First-principles data

HSE06 ΔSCF on r2SCAN geometries gives a Zn atom (neighbours O at 1.94, 1.98 and 2.01 Å; H at 1.71 Å; nearest metal Zn at 3.01 Å; 1.71 Å from the defect) at an O vacancy holding two H (charge +2; as one H on metal and a hydroxyl; the missing O was bonded to 4 Zn; nearest metals Zn at 1.9 Å, Zn at 1.9 Å, Zn at 2.0 Å, Zn at 2.0 Å and Ga at 3.6 Å) in amorphous In-Ga-Zn oxide (In:Ga:Zn = 5:1:6) (remark: not checked against measurements; a learned potential made the glass; without the cell's charged background, about 0.2 eV higher per unit of positive charge) a core-electron binding energy shift ΔCEBE of Zn 2p from the Zn mean in the defect-free film of 0.40 eV.

r2SCAN ΔSCF predicts that a Zn atom (with a share of the trapped electrons; neighbours O at 1.94, 2.02 and 2.11 Å; nearest metal Ga at 2.58 Å; 1.56 Å from the defect) at an O vacancy with one H 2.3 Å away (charge -1; as H on metal; the missing O was bonded to 1 In and 2 Ga; the metals nearest to the vacant site are Ga at 1.5 Å, Zn at 1.6 Å, Zn at 2.3 Å, Ga at 2.5 Å and Ga at 3.0 Å) in a-InGaZnO4 (remark: not checked against measurements; a learned potential made the glass; metals trap two of the electrons, and in HSE06 such forms are almost never as stable as charge +1; without the cell's charged background, about 0.2 eV higher per unit of positive charge) has a core-electron binding energy shift ΔCEBE of Zn 2p from the Zn mean in the defect-free film of -0.15 eV.

r2SCAN ΔSCF predicts that a Zn atom (neighbours O at 1.95, 1.98 and 2.05 Å; H at 1.57 Å; nearest metal Zn at 2.63 Å; 1.57 Å from the defect) at an O vacancy with one H 2.2 Å away (charge -1; as H on metal; the missing O was bonded to 4 Zn; the metals nearest to the vacant site are Zn at 1.6 Å, Zn at 1.6 Å, Zn at 1.9 Å, Zn at 2.3 Å and Zn at 3.4 Å) in amorphous In-Zn-O with In:Zn = 1:5 (remark: not checked against measurements; a learned potential made the glass; it may ionize in a larger cell; metals trap two of the electrons, and in HSE06 such forms are almost never as stable as charge +1; without the cell's charged background, about 0.2 eV higher per unit of positive charge) has a core-electron binding energy shift ΔCEBE of Zn 2p from the Zn mean in the defect-free film of 0.03 eV.

HSE06 ΔSCF on r2SCAN geometries predicts that a Zn atom (neighbours O at 1.88, 1.93 and 1.94 Å; nearest metal Zn at 3.01 Å; 2.13 Å from the defect) at an O vacancy (charge +2; the missing O was bonded to 4 Zn; nearest metals Zn at 1.8 Å, Zn at 1.9 Å, Zn at 2.0 Å, Zn at 2.1 Å and Zn at 3.0 Å) in amorphous In-Zn-O with In:Zn = 1:3 (remark: not checked against measurements; a learned potential made the glass; without the cell's charged background, about 0.2 eV higher per unit of positive charge) has a core-electron binding energy shift ΔCEBE of Zn 2p from the Zn mean in the defect-free film of 0.96 eV.

HSE06 ΔSCF on r2SCAN geometries gives a Zn atom (neighbours O at 1.99, 2.02, 2.04, 2.05 and 2.15 Å; nearest metal Ga at 2.75 Å) in amorphous In-Ga-Zn oxide (In:Ga:Zn = 2:1:1) (defect-free, quenched sample 8) (remark: not checked against measurements; a learned potential made the glass) a core-electron binding energy shift ΔCEBE of Zn 2p from the Zn mean in the defect-free film of -0.57 eV.

r2SCAN ΔSCF gives the metal atom (of those within 4 Å) whose 1s level changes most at interstitial H (charge +1) in amorphous indium gallium zinc oxide with an atomic ratio of In:Ga:Zn = 3:1:2 (remark: not checked against measurements; a learned potential made the glass; without the cell's charged background, about 0.2 eV higher per unit of positive charge; some sites include a lasting rearrangement of the glass) an average Zn 2p chemical shift at 11 zinc sites from the mean zinc binding energy in the defect-free film of 0.12 eV, a Zn 2p XPS binding-energy shift from the element's average in the defect-free film (lowest of 11 sites occupied by Zn) of -0.49 eV, an E_b(Zn 2p, highest of 11 Zn sites) − E_b(Zn 2p, defect-free film mean) of 0.48 eV, a ΔE_B(Zn 2p) relative to the Zn average in the defect-free film (mean of the 7 sites coordinated to 4 O) of 0.14 eV and a ΔE_B(Zn 2p) relative to the Zn average in the defect-free film (mean of the 4 sites coordinated to 5 O) of 0.07 eV.

HSE06 ΔSCF on r2SCAN geometries predicts that the metal atom (of those within 4 Å) whose 1s level changes most at interstitial H (charge +1) in amorphous indium gallium zinc oxide with an atomic ratio of In:Ga:Zn = 3:1:1 (remark: not checked against measurements; a learned potential made the glass; without the cell's charged background, about 0.2 eV higher per unit of positive charge; some sites include a lasting rearrangement of the glass) has an average Zn 2p chemical shift at 6 zinc sites from the mean zinc binding energy in the defect-free film of 0.35 eV, a Zn 2p XPS binding-energy shift from the element's average in the defect-free film (lowest of 6 sites occupied by Zn) of 0.22 eV and an E_b(Zn 2p, highest of 6 Zn sites) − E_b(Zn 2p, defect-free film mean) of 0.52 eV.

LAK ΔSCF on r2SCAN geometries predicts that a Zn atom (with a share of the trapped electrons; neighbours O at 2.01, 2.04 and 2.04 Å; nearest metal Zn at 2.45 Å; 1.74 Å from the defect) at an O vacancy holding one H (charge -1; as H on metal; the missing O was bonded to 4 Zn; nearest metals Zn at 1.7 Å, Zn at 1.7 Å, Zn at 1.9 Å, Zn at 2.3 Å and Zn at 3.2 Å) in amorphous In-Zn-O with In:Zn = 1:2 (remark: not checked against measurements; a learned potential made the glass; it may ionize in a larger cell; metals trap two of the electrons, and in HSE06 such forms are almost never as stable as charge +1; without the cell's charged background, about 0.2 eV higher per unit of positive charge) has a core-electron binding energy shift ΔCEBE of Zn 2p from the Zn mean in the defect-free film of -0.10 eV.

PBEsol ΔSCF on HSE06 geometries predicts that a Zn atom (bonded to 3 O at 1.97 to 2.16 Å and 1 Zn at 2.81 Å; 1.8 Å from the defect's centre; 2.9 Å into the amorphous InGaZn4O7 from the interface) at an O vacancy (charge 0; 2.2 Å into the amorphous InGaZn4O7 from the interface) in a stack of amorphous InGaZn4O7 with an amorphous Al2O3 overlayer (remark: atoms' shifts narrowly missed their lab check; one small model of the interface) has a ΔBE(Zn 2p) vs. the interior mean of defect-free amorphous InGaZn4O7 of 0.53 eV, a Zn 2p ΔBE (initial-state part, ref. mean BE inside a-InGaZn4O7 without the defect) of 0.92 eV and a final-state term in ΔE_B(Zn 2p), taking the interior mean of the defect-free amorphous InGaZn4O7 as zero of -0.39 eV.

r2SCAN ΔSCF predicts that a Zn atom (neighbours O at 1.88, 1.91 and 2.03 Å; nearest metal Ga at 3.14 Å; 2.59 Å from the defect) at an O vacancy (charge +2; the missing O was bonded to 2 Ga and 1 Zn; nearest metals Ga at 2.1 Å, Ga at 2.5 Å, Zn at 2.6 Å, Ga at 2.9 Å and Ga at 3.3 Å) in amorphous Ga-Zn-O with Ga:Zn = 5:1 (remark: not checked against measurements; a learned potential made the glass; includes a lasting rearrangement of the glass; without the cell's charged background, about 0.2 eV higher per unit of positive charge) has a core-electron binding energy shift ΔCEBE of Zn 2p from the Zn mean in the defect-free film of 0.79 eV.

HSE06 ΔSCF on r2SCAN geometries predicts that a Zn atom (neighbours O at 1.87, 1.92, 1.94 and 2.46 Å; nearest metal Ga at 2.82 Å; 2.81 Å from the defect) at interstitial H (charge +1; as a hydroxyl; nearest metals Ga at 2.3 Å, Ga at 2.5 Å, Ga at 2.5 Å, Ga at 2.7 Å and Zn at 2.8 Å) in amorphous Ga-Zn oxide (Ga:Zn = 2:1) (remark: not checked against measurements; a learned potential made the glass; includes a lasting rearrangement of the glass; without the cell's charged background, about 0.2 eV higher per unit of positive charge) has a core-electron binding energy shift ΔCEBE of Zn 2p from the Zn mean in the defect-free film of 0.66 eV.

LAK ΔSCF on r2SCAN geometries gives a Zn atom (with a share of the trapped electrons; neighbours O at 1.98, 2.02 and 2.10 Å; nearest metal Ga at 2.47 Å; 1.61 Å from the defect) at an O vacancy with one H 3.9 Å away (charge -1; as H on metal; the missing O was bonded to 1 Ga and 3 Zn; the metals nearest to the vacant site are Ga at 1.6 Å, Zn at 1.6 Å, Ga at 2.0 Å, Ga at 3.2 Å and Ga at 3.3 Å) in amorphous indium gallium zinc oxide with an atomic ratio of In:Ga:Zn = 1:3:2 (remark: not checked against measurements; a learned potential made the glass; it may ionize in a larger cell; metals trap two of the electrons, and in HSE06 such forms are almost never as stable as charge +1; without the cell's charged background, about 0.2 eV higher per unit of positive charge) a core-electron binding energy shift ΔCEBE of Zn 2p from the Zn mean in the defect-free film of -0.61 eV.

LAK ΔSCF on r2SCAN geometries predicts that a Zn atom (neighbours O at 1.93, 1.97 and 2.01 Å; H at 1.65 Å; nearest metal Zn at 2.77 Å; 1.65 Å from the defect) at interstitial H (charge -1; as H on metal; nearest metals Zn at 1.6 Å, Ga at 1.7 Å, Ga at 3.5 Å, In at 3.5 Å and In at 3.6 Å) in amorphous indium gallium zinc oxide with an atomic ratio of In:Ga:Zn = 1:1:2 (remark: not checked against measurements; a learned potential made the glass; usually not the lowest form at this charge; without the cell's charged background, about 0.2 eV higher per unit of positive charge) has a core-electron binding energy shift ΔCEBE of Zn 2p from the Zn mean in the defect-free film of -0.19 eV.

PBEsol ΔSCF on r2SCAN geometries gives Sc substituting for Zn (Sc_Zn) in zinc-blende ZnSe (charge +1, atom: Zn with 4 Se at 2.43 to 2.50 Å, 4.1 Å from the defect) (remark: such values missed their lab check, which had only other elements) a change in zinc 2p binding energy from its perfect-crystal value of 0.36 eV.

r2SCAN ΔSCF gives a Zn atom (with a share of the trapped electrons; neighbours O at 1.93, 2.02 and 2.12 Å; nearest metal Zn at 2.51 Å; 2.54 Å from the defect) at interstitial H (charge -1; as a hydroxyl; nearest metals Zn at 2.5 Å, Ga at 2.5 Å, Zn at 2.5 Å, Ga at 2.7 Å and Zn at 3.0 Å) in amorphous indium gallium zinc oxide with an atomic ratio of In:Ga:Zn = 1:3:6 (remark: not checked against measurements; a learned potential made the glass; metals trap two of the electrons, and in HSE06 such forms are almost never as stable as charge +1; includes a lasting rearrangement of the glass; without the cell's charged background, about 0.2 eV higher per unit of positive charge) a core-electron binding energy shift ΔCEBE of Zn 2p from the Zn mean in the defect-free film of -0.01 eV.

HSE06 ΔSCF on r2SCAN geometries predicts that a Zn atom (with a share of the trapped electrons; neighbours O at 1.97, 2.12 and 2.18 Å; nearest metal Zn at 2.46 Å; 1.78 Å from the defect) at an O vacancy holding one H (charge -1; as H on metal; the missing O was bonded to 4 Zn; nearest metals Zn at 1.6 Å, Zn at 1.8 Å, Zn at 2.1 Å, Zn at 2.3 Å and Zn at 3.1 Å) in amorphous Ga-Zn oxide (Ga:Zn = 1:5) (remark: not checked against measurements; a learned potential made the glass; it may ionize in a larger cell; metals trap two of the electrons, and in HSE06 such forms are almost never as stable as charge +1; without the cell's charged background, about 0.2 eV higher per unit of positive charge) has a core-electron binding energy shift ΔCEBE of Zn 2p from the Zn mean in the defect-free film of 0.16 eV.

r2SCAN ΔSCF on HSE06 geometries predicts that a Zn atom (bonded to 1 H at 1.84 Å and 4 O at 2.01 to 2.18 Å; bonded to the added H; 0.2 Å into the amorphous InGaZn4O7 from the interface) at an O vacancy with added 2 H (charge +2; 1.4 Å into the amorphous InGaZn4O7 from the interface) in a stack of amorphous InGaZn4O7 with an amorphous HfO2 overlayer (remark: atoms' shifts narrowly missed their lab check; one small model of the interface; includes a wider rearrangement of the stack; atoms move off their sites) has a Zn 2p core-level shift relative to the same atom in the defect-free structure of 0.16 eV.

LAK ΔSCF on r2SCAN geometries gives a Zn atom (with a share of the trapped electrons; neighbours O at 1.90, 1.96 and 2.08 Å; nearest metal Zn at 2.62 Å; 3.04 Å from the defect) at interstitial H (charge -1; as a hydroxyl; nearest metals Ga at 2.3 Å, In at 2.8 Å, In at 2.8 Å, In at 2.9 Å and Ga at 2.9 Å) in amorphous indium gallium zinc oxide with an atomic ratio of In:Ga:Zn = 2:3:1 (remark: not checked against measurements; a learned potential made the glass; metals trap two of the electrons, and in HSE06 such forms are almost never as stable as charge +1; includes a lasting rearrangement of the glass; without the cell's charged background, about 0.2 eV higher per unit of positive charge) a core-electron binding energy shift ΔCEBE of Zn 2p from the Zn mean in the defect-free film of 0.14 eV.

LAK ΔSCF on r2SCAN geometries gives a Zn atom (neighbours O at 1.92, 2.11 and 2.14 Å; H at 1.57 Å; nearest metal Ga at 2.85 Å; 1.57 Å from the defect) at an O vacancy holding one H (charge -1; as H on metal; the missing O was bonded to 1 Ga and 2 Zn; nearest metals Zn at 1.5 Å, Zn at 2.1 Å, Ga at 2.7 Å, Ga at 2.9 Å and Ga at 3.4 Å) in amorphous Ga-Zn-O with Ga:Zn = 1:1 (remark: not checked against measurements; a learned potential made the glass; metals trap two of the electrons; without the cell's charged background, about 0.2 eV higher per unit of positive charge) a core-electron binding energy shift ΔCEBE of Zn 2p from the Zn mean in the defect-free film of 0.30 eV.

HSE06 ΔSCF gives a Zn atom (bonded to 3 O at 1.84 to 2.02 Å; 3.5 Å from the defect's centre; 0.3 Å into the amorphous In3GaZn2O8 from the interface) at an In vacancy with added 2 H (charge -1; 2.0 Å into the amorphous In3GaZn2O8 from the interface) in a stack of amorphous In3GaZn2O8 with an amorphous Al2O3 overlayer (remark: atoms' shifts narrowly missed their lab check; one small model of the interface) a ΔBE(Zn 2p) vs. the interior mean of defect-free amorphous In3GaZn2O8 of 0.11 eV.